r2SCAN+D4 predicts that ZrTe₂S (space group P2₁/m) has a volume per atom of 28.0 Å^3/atom. DFT (r2SCAN) predicts that SnPt₂O₆ (space group P-31m) has a bulk elastic modulus of 212 GPa. DFT (r2SCAN) predicts that Mo₄RhCr₃Cu₆O₂₄ (space group P1) has a bulk elastic modulus of 113 GPa. Boltzmann equation in r2SCAN+rVV10 gives InY₃Se₆ (space group Cmc2₁) a coherence fraction κC/(κP + κC) at 300 K from r2SCAN BTE calculations of 9.32 %, a ratio of κL in the most conductive direction to that in the least conductive at 300 K (Boltzmann transport, r²SCAN) of 1.48, a lattice thermal conductivity along the least conductive direction at 300 K (BTE, r2SCAN) of 1.68 W/m-K, a mean fractional phonon linewidth at T = 300 K from r²SCAN Boltzmann transport calculations of 1.47 % and a κl,avg (300 K, phonon BTE, r2SCAN) of 2.14 W/m-K.